First-principles data

GaAs, beryllium dopant on a gallium site next to a selenium dopant on an arsenic site (BeGa–SeAs) by HSE06 → M_tot (q = 0) 0 μB